magnesium oxide MgO (Fm-3m), boron atom occupying a magnesium lattice site (B_{Mg}), charge -1, C4v symmetry, local vibrational mode: the only one, mainly a stretch of O-B by DFT-r2SCAN (remark: its lab check passed, but had no case like this) → harm. freq. 1097 1/cm, ω_harm (defect B: ¹¹B → ¹⁰B) 1125 1/cm, harmonic LVM frequency with one ¹⁶O located 1.35 Å from the defect B replaced by ¹⁸O 1069 1/cm
magnesium- and tungsten-codoped HfO2, space group Pbcn (No. 60), cation-site fractions 6.25% Mg and 6.25% W, stress-free, one quasi-random Hf28Mg2W2O64 cell by DFT (LDA) (remark: not checked against measurements) → shortest axis of the pseudocubic unit cell 4.854 Å, intermediate-length cell edge in the pseudocubic setting 5.133 Å, longest pseudocubic lattice parameter 5.635 Å
reaction ScCp2Cl* → ScCp2* + Cl* on Al/Sc-terminated Al3Sc(111) precovered with 2.5 (Cp) per nm², 2.03 nm² cell by RPBE//rev-vdW-DF2 (remark: the surface itself rearranges) → coverage-induced shift of the transition-state energy from its clean-surface value, both relative to the gas phase 1.00 eV
a shorted capacitor of polar (Pca21) Hf0.5Zr0.5O2 (001) between O-ended RuO2(100) electrodes, 8 cation planes thick, ordered alloy, rutile RuO2 strained to fit the film, abrupt single-domain model, polarization counted from cubic fluorite, with 1/2 H added for each outermost cation at its top interface, polarized toward the top interface by RPBE on r2SCAN+rVV10 geometries (remark: not checked against measurements; an electrode reconstructed; an energy is sensitive to spin; the reference film became distorted at an interface; includes any change in the interface's reconstruction) → energy of H addition to the stoichiometric interface, relative to H2 at 0 K, uncorrected -0.51 eV per H added
reaction Ru(tmm)(CO)3* → Ru(CO)3* + tmm* on Al-terminated RuAl(100) precovered with 14.9 Al per nm², 1.61 nm² cell, tmm: trimethylenemethane by harmonic transition-state theory on optB88-vdW//rev-vdW-DF2 (remark: the same calculation in rev-vdW-DF2 missed its lab check on clean surfaces' barriers; the surface itself rearranges; an adsorbed state may be short-lived; the barrier may be far too high, as the path may not begin at the reactant's lowest pose; the layer is metastable; the path may rise further; only an estimate, as no saddle converged; may be too fast, as any rise to the separated fragments isn't counted) → log10(k1/s⁻¹), forward step, T = 200 °C 5.4, log10(k1/s⁻¹), forward step, T = 300 °C 6.8, log10(k1/s⁻¹), forward step, T = 400 °C 7.8
aqueous conversion of [Ti(NH3)(H2O)6]⁴⁺ (capped trigonal prismatic, singlet) to [Ti(NH3)(H2O)7]⁴⁺ (square antiprismatic, singlet), balanced by liquid water by ωB97M-V/SMD//B3LYP-D4 with no outer waters (remark: not checked against measurements) → Gibbs energy change under standard-state conditions at 25 °C 4.3 kJ mol⁻¹
zinc-blende AsGa (F-43m), complex formed by a sulfur atom occupying an arsenic lattice site and a gallium vacancy (S_{As}–V_{Ga}), in its lowest form at each charge by DFT-r2SCAN → charge-state transition level (2-/-) referenced to the VBM 0.34 eV, pressure coefficient of the (-1/-2) charge transition level with respect to the valence band edge -2 meV/GPa, rate of change with pressure of EC − ET for the (-1/-2) level 113 meV/GPa
4H-CSi, complex formed by a fluorine atom occupying a carbon lattice site and a magnesium atom occupying a silicon lattice site (F_{C}–Mg_{Si}), in its lowest form at each charge by DFT-HSE06 (remark: not checked against measurements) → lowest principal value of the elastic dipole tensor for q = +1, EF = E_VBM (positive = expansive) 9.8 eV, intermediate principal value of the elastic dipole tensor (positive = expansive) for charge state +1, Fermi level at the VBM 12.7 eV, maximum eigenvalue of the elastic dipole tensor Pij for q = +1 and EF = E_VBM (positive = expansive) 16.8 eV
Cl-terminated Ge(001)-(2×1), neutral Bi atom on Ge's site, 1.28 nm² cell by r2SCAN+rVV10 (remark: this method missed its lab check) → segregation energy from layer 9 to layer 2, negative if favorable -0.38 eV, segregation energy from the ninth to the third atomic layer (between the dimer rows), negative if favourable -0.26 eV, E(layer 3, under a dimer row) − E(layer 9) -0.12 eV, segregation energy from the ninth to the fourth atomic layer (between the dimer rows), negative if favourable -0.20 eV, energy of the atom in the fourth layer under a dimer row relative to the ninth layer 0.01 eV, sixth-layer segregation energy, referenced to the ninth layer, negative if favourable -0.05 eV
Rh(CH2CHCH2)(CO)2 on the (100) surface of rhodium by detailed balance with unit sticking on r2SCAN+rVV10//rev-vdW-DF2 (remark: the same calculation in rev-vdW-DF2 missed its lab check on binding energies) → log10 of the thermal desorption rate constant k_des in s⁻¹ at 200 °C -27.6, log10 of the thermal desorption rate constant k_des in s⁻¹ at 300 °C -19.5, log10 of the thermal desorption rate constant k_des in s⁻¹ at 400 °C -13.9
Co(0001) surface under thermal ALD of Co with CoCl2 and 1,3-cyclohexadiene supplied in turn, doses: 10 Pa for 2 s then 100 Pa for 10 s, with 5 s purges, chd: 1,3-cyclohexadiene by a mean-field microkinetic model on rev-vdW-DF2 (worse than guessing on published processes) (remark: this model missed its lab check; growth may be false or begin too cold, as the functionals may put it too far downhill; saturation is unsure, as dense layers rebuild the surface; no growth of Co; growth may be false, as a reactant would probably just condense) → net number of Co atoms deposited per unit area per cycle at 100 °C 0.00 atoms/nm²
(111) face of bare platinum, ordered monolayer of the alkyne C6H10 (R-C≡CH → RCC* + ½ H2, R = butyl), 4.28 molecules per nm², 2 per cell by r2SCAN+rVV10 on rev-vdW-DF2 geometries (remark: not checked against measurements; includes a rearrangement of the surface) → reaction energy per molecule relative to the uncoated surface and gas-phase molecules (negative = favorable) -1.80 eV